DFT results

Calculations on K2PtTe (P63/mmc) with DFT (r2SCAN) yield a net moment of 0.00 μB per atom.
With DFT (r2SCAN), we obtain for LaMgAl2 (No. 63) a net moment of 0.00 μB per atom.
With DFT (r2SCAN), we obtain for Re2FeB (No. 63) a net moment of 0.59 μB per atom.
With DFT (r2SCAN), we obtain for LaInO3 (R3c) a net moment of 0.00 μB per atom.